Crystal & Symmetry & Method & Mean atomic volume [Å³/atom] \\
\hline
InYCa$_2$S$_4$ & No. 12 & HSEsol & 23.3 \\
TaIrBa$_2$S$_6$ & No. 164 & r2SCAN+rVV10 & 23.0 \\
K$_4$S$_5$ & No. 8 & HSEsol & 28.3 \\
AgMnF3 & I4/mcm & HSE06 & 13.8 \\